Relaxed structures from a DFT study of N2H4 adsorbed on Rh(111) precovered with 1.9 (Cp) per nm²

They can include metastable forms and reference structures, such as a clean host or a free molecule. Learned potentials proposed many of the starting structures, and made any amorphous part.

A slab (C15H19N2Rh100), relaxed in rev-vdW-DF2 with the first 50 atoms held:
136
Lattice="13.4753 0 0 -6.7377 11.67 0 0 0 22.5" pbc="T T F"
Rh 0 1.556 6
Rh 2.695 1.556 6
Rh 5.39 1.556 6
Rh 8.085 1.556 6
Rh 10.78 1.556 6
Rh -1.347 3.89 6
Rh 1.348 3.89 6
Rh 4.043 3.89 6
Rh 6.738 3.89 6
Rh 9.433 3.89 6
Rh -2.695 6.224 6
Rh 0 6.224 6
Rh 2.695 6.224 6
Rh 5.39 6.224 6
Rh 8.085 6.224 6
Rh -4.043 8.558 6
Rh -1.347 8.558 6
Rh 1.348 8.558 6
Rh 4.043 8.558 6
Rh 6.738 8.558 6
Rh -5.39 10.892 6
Rh -2.695 10.892 6
Rh 0 10.892 6
Rh 2.695 10.892 6
Rh 5.39 10.892 6
Rh 1.348 0.778 8.2
Rh 4.043 0.778 8.2
Rh 6.738 0.778 8.2
Rh 9.433 0.778 8.2
Rh 12.128 0.778 8.2
Rh 0 3.112 8.2
Rh 2.695 3.112 8.2
Rh 5.39 3.112 8.2
Rh 8.085 3.112 8.2
Rh 10.78 3.112 8.2
Rh -1.347 5.446 8.2
Rh 1.348 5.446 8.2
Rh 4.043 5.446 8.2
Rh 6.738 5.446 8.2
Rh 9.433 5.446 8.2
Rh -2.695 7.78 8.2
Rh 0 7.78 8.2
Rh 2.695 7.78 8.2
Rh 5.39 7.78 8.2
Rh 8.085 7.78 8.2
Rh -4.043 10.114 8.2
Rh -1.347 10.114 8.2
Rh 1.348 10.114 8.2
Rh 4.043 10.114 8.2
Rh 6.738 10.114 8.2
Rh 5.391 0.002 10.347
Rh 1.35 7.001 10.346
Rh 9.432 7 10.346
Rh 2.687 0.008 10.38
Rh 8.093 0.012 10.383
Rh 13.473 0.001 10.385
Rh -1.34 2.325 10.365
Rh 1.349 2.331 10.374
Rh 4.032 2.326 10.374
Rh 6.746 2.336 10.373
Rh 9.429 2.337 10.383
Rh 0.011 4.657 10.371
Rh 2.688 4.663 10.375
Rh 5.388 4.669 10.37
Rh 8.088 4.66 10.373
Rh 10.775 4.656 10.384
Rh -1.349 7.004 10.37
Rh 4.044 7.01 10.374
Rh 6.739 7.015 10.374
Rh -2.69 9.333 10.369
Rh 0 9.336 10.373
Rh 2.71 9.332 10.371
Rh 5.393 9.336 10.374
Rh 8.073 9.34 10.38
Rh 4.054 11.667 10.365
Rh 5.381 1.526 12.511
Rh 10.802 1.544 12.51
Rh -1.353 3.914 12.503
Rh 4.067 3.903 12.502
Rh -2.695 6.229 12.519
Rh 0.009 6.233 12.51
Rh 2.677 6.235 12.52
Rh 5.391 6.196 12.502
Rh 8.105 6.247 12.511
Rh -4.03 8.544 12.519
Rh 1.346 8.546 12.516
Rh -5.36 10.874 12.505
Rh -2.677 10.885 12.52
Rh -0.003 10.885 12.519
Rh 2.672 10.886 12.502
Rh -0.009 1.562 12.607
Rh 6.73 3.894 12.594
Rh -1.344 8.554 12.635
Rh 5.38 10.898 12.606
Rh 2.711 1.542 12.702
Rh 8.082 1.527 12.708
Rh 1.351 3.914 12.706
Rh 9.456 3.907 12.709
Rh 4.023 8.544 12.703
Rh 6.756 8.552 12.704
C 0.495 1.858 14.643
C 7.225 3.609 14.634
C 5.371 10.315 14.642
C 1.853 1.27 14.699
C 8.809 1.84 14.732
C 7.404 2.143 14.7
C 2.825 2.33 14.727
C 9.548 3.12 14.733
C 0.688 3.324 14.704
C 2.095 3.614 14.73
C 8.585 4.186 14.701
C 4.65 8.052 14.729
C 6.128 8.062 14.729
N -1.332 8.55 14.748
C 4.198 9.416 14.702
C 6.559 9.434 14.7
H 2.04 0.265 15.08
H 9.233 0.923 15.145
H 6.626 1.473 15.071
H 3.833 2.232 15.133
H 10.554 3.21 15.146
H -0.083 3.995 15.086
H 2.532 4.53 15.132
H 8.776 5.194 15.074
H -1.261 6.601 15.084
H 4.074 7.216 15.129
H 6.716 7.238 15.136
H 0.19 7.319 15.072
H -2.306 8.648 15.058
H -0.831 9.391 15.059
H 3.227 9.746 15.077
H 7.523 9.775 15.082
H -0.32 1.403 15.216
H 6.401 4.084 15.18
H 5.356 11.249 15.215
N -0.76 7.42 15.47

A slab (C15H19N2Rh100), relaxed in rev-vdW-DF2 with the first 50 atoms held:
136
Lattice="13.4753 0 0 -6.7377 11.67 0 0 0 22.5" pbc="T T F"
Rh 0 1.556 6
Rh 2.695 1.556 6
Rh 5.39 1.556 6
Rh 8.085 1.556 6
Rh 10.78 1.556 6
Rh -1.347 3.89 6
Rh 1.348 3.89 6
Rh 4.043 3.89 6
Rh 6.738 3.89 6
Rh 9.433 3.89 6
Rh -2.695 6.224 6
Rh 0 6.224 6
Rh 2.695 6.224 6
Rh 5.39 6.224 6
Rh 8.085 6.224 6
Rh -4.043 8.558 6
Rh -1.347 8.558 6
Rh 1.348 8.558 6
Rh 4.043 8.558 6
Rh 6.738 8.558 6
Rh -5.39 10.892 6
Rh -2.695 10.892 6
Rh 0 10.892 6
Rh 2.695 10.892 6
Rh 5.39 10.892 6
Rh 1.348 0.778 8.2
Rh 4.043 0.778 8.2
Rh 6.738 0.778 8.2
Rh 9.433 0.778 8.2
Rh 12.128 0.778 8.2
Rh 0 3.112 8.2
Rh 2.695 3.112 8.2
Rh 5.39 3.112 8.2
Rh 8.085 3.112 8.2
Rh 10.78 3.112 8.2
Rh -1.347 5.446 8.2
Rh 1.348 5.446 8.2
Rh 4.043 5.446 8.2
Rh 6.738 5.446 8.2
Rh 9.433 5.446 8.2
Rh -2.695 7.78 8.2
Rh 0 7.78 8.2
Rh 2.695 7.78 8.2
Rh 5.39 7.78 8.2
Rh 8.085 7.78 8.2
Rh -4.043 10.114 8.2
Rh -1.347 10.114 8.2
Rh 1.348 10.114 8.2
Rh 4.043 10.114 8.2
Rh 6.738 10.114 8.2
Rh 2.692 4.668 10.342
Rh 5.391 9.336 10.348
Rh 8.082 -0.001 10.378
Rh 1.362 2.326 10.367
Rh 4.039 2.315 10.374
Rh 6.742 2.334 10.409
Rh 9.415 2.331 10.373
Rh 12.126 2.334 10.367
Rh -2.7 4.683 10.37
Rh 0 4.683 10.37
Rh 5.385 4.656 10.353
Rh 8.079 4.663 10.361
Rh -4.024 7.004 10.365
Rh -1.343 7.008 10.377
Rh 1.335 7.008 10.377
Rh 4.052 6.995 10.377
Rh 6.735 6.999 10.367
Rh -5.381 9.345 10.38
Rh -2.682 9.342 10.382
Rh -0.006 9.342 10.383
Rh 2.687 9.345 10.38
Rh -6.724 11.659 10.368
Rh -4.038 11.666 10.378
Rh -1.343 11.664 10.382
Rh 4.029 11.664 10.371
Rh -0.027 1.569 12.502
Rh 5.381 1.583 12.504
Rh 10.805 1.573 12.505
Rh -1.351 3.861 12.504
Rh 1.361 3.9 12.509
Rh 4.005 3.892 12.501
Rh 9.426 3.903 12.517
Rh 2.704 6.213 12.519
Rh 8.102 6.242 12.496
Rh -4.067 8.543 12.498
Rh 1.379 8.54 12.502
Rh 4.06 8.552 12.523
Rh 6.723 8.557 12.525
Rh 5.391 10.87 12.51
Rh 6.728 3.913 12.602
Rh 5.392 6.229 12.599
Rh -1.344 8.559 12.605
Rh -2.696 10.892 12.601
Rh 0.001 10.89 12.604
Rh 2.689 1.575 12.706
Rh 8.09 1.576 12.708
Rh -2.708 6.213 12.707
Rh 0.024 6.212 12.696
Rh -5.413 10.877 12.7
Rh 2.719 10.878 12.699
C -1.331 7.967 14.643
C -3.212 11.181 14.64
C 0.525 11.17 14.64
C 3.339 0.978 14.7
C 7.443 0.968 14.697
C 1.932 1.277 14.726
C 8.849 1.274 14.726
N 6.554 4.57 14.676
C -2.07 5.708 14.725
C -0.593 5.707 14.721
N 5.581 5.665 14.656
C -2.511 7.077 14.704
C -0.151 7.075 14.697
C -4.574 10.602 14.696
C 1.889 10.597 14.697
C -5.54 11.666 14.724
C 2.851 11.665 14.723
H 7.485 4.989 14.824
H 4.654 5.272 14.876
H 4.11 1.648 15.086
H 6.658 1.621 15.085
H 1.5 2.197 15.123
H 9.284 2.191 15.128
H -2.647 4.873 15.125
H -0.01 4.874 15.115
H -3.476 7.415 15.086
H 0.818 7.407 15.074
H -4.767 9.596 15.072
H 2.087 9.592 15.075
H -6.553 11.574 15.12
H 3.864 11.578 15.118
H -1.329 8.891 15.229
H -2.412 10.72 15.228
H -0.274 10.708 15.229
H 5.834 6.405 15.324
H 6.338 3.901 15.428

A slab (C15H19N2Rh100), relaxed in rev-vdW-DF2 with the first 50 atoms held:
136
Lattice="13.4753 0 0 -6.7377 11.67 0 0 0 22.5" pbc="T T F"
Rh 0 1.556 6
Rh 2.695 1.556 6
Rh 5.39 1.556 6
Rh 8.085 1.556 6
Rh 10.78 1.556 6
Rh -1.347 3.89 6
Rh 1.348 3.89 6
Rh 4.043 3.89 6
Rh 6.738 3.89 6
Rh 9.433 3.89 6
Rh -2.695 6.224 6
Rh 0 6.224 6
Rh 2.695 6.224 6
Rh 5.39 6.224 6
Rh 8.085 6.224 6
Rh -4.043 8.558 6
Rh -1.347 8.558 6
Rh 1.348 8.558 6
Rh 4.043 8.558 6
Rh 6.738 8.558 6
Rh -5.39 10.892 6
Rh -2.695 10.892 6
Rh 0 10.892 6
Rh 2.695 10.892 6
Rh 5.39 10.892 6
Rh 1.348 0.778 8.2
Rh 4.043 0.778 8.2
Rh 6.738 0.778 8.2
Rh 9.433 0.778 8.2
Rh 12.128 0.778 8.2
Rh 0 3.112 8.2
Rh 2.695 3.112 8.2
Rh 5.39 3.112 8.2
Rh 8.085 3.112 8.2
Rh 10.78 3.112 8.2
Rh -1.347 5.446 8.2
Rh 1.348 5.446 8.2
Rh 4.043 5.446 8.2
Rh 6.738 5.446 8.2
Rh 9.433 5.446 8.2
Rh -2.695 7.78 8.2
Rh 0 7.78 8.2
Rh 2.695 7.78 8.2
Rh 5.39 7.78 8.2
Rh 8.085 7.78 8.2
Rh -4.043 10.114 8.2
Rh -1.347 10.114 8.2
Rh 1.348 10.114 8.2
Rh 4.043 10.114 8.2
Rh 6.738 10.114 8.2
Rh 5.391 0.002 10.345
Rh 9.432 6.997 10.347
Rh -0.005 0.018 10.375
Rh 2.692 0.017 10.37
Rh 8.086 0.011 10.375
Rh 10.78 0.012 10.363
Rh 1.349 2.336 10.377
Rh 4.032 2.338 10.378
Rh 6.749 2.329 10.369
Rh 9.434 2.334 10.376
Rh 12.131 2.324 10.394
Rh 0.004 4.655 10.362
Rh 2.69 4.672 10.383
Rh 5.39 4.674 10.384
Rh 8.098 4.657 10.368
Rh 10.777 4.655 10.381
Rh -1.342 7.004 10.376
Rh 1.36 6.995 10.361
Rh 4.044 7 10.375
Rh 6.724 6.991 10.372
Rh -2.687 9.335 10.365
Rh 0.003 9.329 10.377
Rh 2.711 9.337 10.375
Rh 5.378 9.338 10.376
Rh 8.076 9.344 10.36
Rh 5.389 1.526 12.514
Rh -1.347 3.927 12.503
Rh 4.071 3.873 12.501
Rh 6.729 3.896 12.502
Rh -2.709 6.236 12.522
Rh 0.004 6.223 12.512
Rh 8.106 6.239 12.51
Rh -4.052 8.554 12.518
Rh 1.33 8.569 12.505
Rh 6.767 8.574 12.507
Rh -5.389 10.859 12.507
Rh -2.686 10.884 12.51
Rh -0.016 10.89 12.518
Rh 2.688 10.876 12.509
Rh 5.379 10.901 12.517
Rh 10.772 1.542 12.602
Rh 1.345 3.904 12.611
Rh 2.684 6.233 12.617
Rh -1.355 8.557 12.631
Rh -0.005 1.547 12.702
Rh 2.72 1.544 12.695
Rh 8.061 1.536 12.699
Rh 9.434 3.908 12.71
Rh 5.406 6.215 12.694
Rh 4.043 8.582 12.703
C 10.253 1.824 14.641
C 1.394 3.309 14.643
C 3.212 6.533 14.65
C 2.113 1.044 14.724
C 0.636 1.057 14.729
C 8.892 1.249 14.698
C 7.927 2.314 14.727
C 0.209 2.429 14.701
C 2.568 2.408 14.696
C 10.069 3.294 14.705
C 8.663 3.594 14.731
C 4.571 5.945 14.698
C 5.543 7.005 14.718
C 3.406 7.999 14.71
C 4.813 8.29 14.723
N -1.377 8.562 14.746
H -2.358 8.629 15.044
H 0.049 0.23 15.134
H 2.69 0.206 15.116
H 8.702 0.24 15.069
H 6.913 2.221 15.12
H 3.54 2.731 15.073
H -0.743 2.781 15.093
H 10.834 3.968 15.096
H 8.237 4.513 15.135
H 4.759 4.941 15.082
H -1.28 6.618 15.11
H 6.556 6.913 15.113
H 0.158 7.348 15.052
H 2.641 8.675 15.095
H 5.253 9.207 15.117
H -0.907 9.418 15.063
H 11.054 1.344 15.215
H 1.395 4.238 15.223
H 2.409 6.077 15.24
N -0.781 7.448 15.475

A slab (C15H19N2Rh100), relaxed in rev-vdW-DF2 with the first 50 atoms held:
136
Lattice="13.4753 0 0 -6.7377 11.67 0 0 0 22.5" pbc="T T F"
Rh 0 1.556 6
Rh 2.695 1.556 6
Rh 5.39 1.556 6
Rh 8.085 1.556 6
Rh 10.78 1.556 6
Rh -1.347 3.89 6
Rh 1.348 3.89 6
Rh 4.043 3.89 6
Rh 6.738 3.89 6
Rh 9.433 3.89 6
Rh -2.695 6.224 6
Rh 0 6.224 6
Rh 2.695 6.224 6
Rh 5.39 6.224 6
Rh 8.085 6.224 6
Rh -4.043 8.558 6
Rh -1.347 8.558 6
Rh 1.348 8.558 6
Rh 4.043 8.558 6
Rh 6.738 8.558 6
Rh -5.39 10.892 6
Rh -2.695 10.892 6
Rh 0 10.892 6
Rh 2.695 10.892 6
Rh 5.39 10.892 6
Rh 1.348 0.778 8.2
Rh 4.043 0.778 8.2
Rh 6.738 0.778 8.2
Rh 9.433 0.778 8.2
Rh 12.128 0.778 8.2
Rh 0 3.112 8.2
Rh 2.695 3.112 8.2
Rh 5.39 3.112 8.2
Rh 8.085 3.112 8.2
Rh 10.78 3.112 8.2
Rh -1.347 5.446 8.2
Rh 1.348 5.446 8.2
Rh 4.043 5.446 8.2
Rh 6.738 5.446 8.2
Rh 9.433 5.446 8.2
Rh -2.695 7.78 8.2
Rh 0 7.78 8.2
Rh 2.695 7.78 8.2
Rh 5.39 7.78 8.2
Rh 8.085 7.78 8.2
Rh -4.043 10.114 8.2
Rh -1.347 10.114 8.2
Rh 1.348 10.114 8.2
Rh 4.043 10.114 8.2
Rh 6.738 10.114 8.2
Rh 5.383 4.677 10.344
Rh 5.389 -0.001 10.371
Rh 10.796 0.001 10.378
Rh 13.466 0 10.379
Rh -1.346 2.345 10.363
Rh 1.353 2.34 10.382
Rh 4.053 2.324 10.366
Rh 6.725 2.323 10.372
Rh 9.429 2.346 10.383
Rh -2.691 4.663 10.377
Rh 0.003 4.667 10.373
Rh 2.684 4.661 10.374
Rh 8.08 4.664 10.354
Rh -4.042 6.998 10.367
Rh -1.329 7.003 10.366
Rh 1.338 6.998 10.374
Rh 4.038 7.009 10.368
Rh 6.752 7.009 10.403
Rh -2.699 9.346 10.377
Rh 0.003 9.345 10.364
Rh 2.701 9.334 10.362
Rh 5.394 9.336 10.374
Rh 8.073 9.328 10.371
Rh -4.039 11.657 10.375
Rh 1.348 11.666 10.368
Rh -0.002 1.547 12.509
Rh 2.684 1.561 12.502
Rh 8.103 1.573 12.512
Rh 10.779 1.569 12.525
Rh 4.058 3.896 12.509
Rh 6.7 3.885 12.502
Rh 2.717 6.238 12.507
Rh 5.379 6.191 12.512
Rh -2.684 6.257 12.485
Rh -1.343 8.547 12.508
Rh -4.042 8.553 12.517
Rh 1.35 8.576 12.516
Rh -5.379 10.894 12.503
Rh 2.676 10.908 12.51
Rh -1.345 3.885 12.611
Rh 9.434 3.894 12.597
Rh 8.088 6.213 12.597
Rh 4.021 8.553 12.601
Rh 0.015 10.888 12.604
Rh 5.397 1.568 12.714
Rh 1.367 3.878 12.695
Rh 0.003 6.246 12.713
Rh 6.737 8.55 12.707
Rh -2.706 10.874 12.704
Rh 5.379 10.917 12.708
C -0.818 4.163 14.643
C 4.501 8.856 14.636
C -0.492 11.156 14.64
C 6.061 0.952 14.708
C 4.656 1.255 14.74
C 0.549 3.593 14.698
N 9.003 4.365 14.66
C 1.507 4.664 14.722
C -0.641 5.633 14.709
N 8.556 5.759 14.666
C 0.764 5.94 14.729
C 5.859 8.274 14.695
C 6.83 9.335 14.738
C 4.687 10.321 14.7
C -1.853 10.578 14.697
C 6.094 10.617 14.738
C -2.819 11.644 14.734
H 8.172 3.779 14.829
H 9.384 6.354 14.82
H 6.84 1.611 15.095
H 4.228 2.173 15.144
H 0.743 2.586 15.074
H 2.523 4.581 15.111
H -1.41 6.304 15.099
H 1.189 6.862 15.13
H 6.022 7.259 15.066
H 7.839 9.245 15.144
H -2.04 9.567 15.062
H 3.909 10.993 15.066
H 6.523 11.535 15.143
H -3.83 11.554 15.134
H -1.609 3.671 15.225
H 3.681 8.385 15.191
H 0.326 10.682 15.194
H 9.715 4.196 15.385
H 7.854 5.92 15.402
